Task: estimate the optB88-vdW result for In3Ga3Sb2P4 (Cm, #8) (remark: doubtful: it includes the strain energy of another functional's geometry).
Answer: energy of mixing from InGaP2 and InGaSb2 in the Cm structure 43.24 meV/atom